Computed values

ordered Si0.5Ge2.5N4 in No. 6 by HSE (remark: doubtful: it includes the strain energy of another functional's geometry) => energy of mixing from Si3N4 and Ge3N4 in the P63/m structure 10.40 meV/atom
SiGe2N4 in No. 11 by MACE-MPA-0 (machine-learned potential) => energy of mixing from Si3N4 and Ge3N4 in the P63/m structure 2.942 meV/atom